Calculated properties

## O dangling bond (backed by one Al and one H) near the interface of amorphous Al2O3 on monolayer WSe2, 0.9 Å into the amorphous Al2O3 from interface 2, total charge 0, reaction: O-H → bare O + H on a nearby anion
HSE06+D3(BJ) + transition-state theory with a kT/h prefactor results
remark: one path at one site in one model; not checked against measurements
decadic logarithm of the forward rate constant in 1/s, corrected for zero-point energy, at 125 °C: 2.3
decadic logarithm of the forward rate constant in 1/s, corrected for zero-point energy, at 400 °C: 6.9

## threefold-coordinated Ga atom with one dangling bond and three N neighbours, near the interface between Al₂O₃ and Al₀.₂₅Ga₀.₇₅N(0001), 0.9 Å into the Al0.25Ga0.75N from interface 1, the Ga face, (0001), of Al0.25Ga0.75N against Al2O3, total charge 0, reaction: Ga-H + NH3 → Ga-NH2 + H2
RPBE + transition-state theory with a kT/h prefactor results
remark: one path at one site in one model; an end point may not be fully relaxed; not checked against measurements
decadic logarithm of the forward rate constant in 1/s, corrected for zero-point energy, at 125 °C: 3.8
decadic logarithm of the forward rate constant in 1/s, corrected for zero-point energy, at 400 °C: 7.7
log10(k_rev/s⁻¹) with zero-point energy correction at 125 °C: 4.2
log10(k_rev/s⁻¹) with zero-point energy correction at 400 °C: 8.0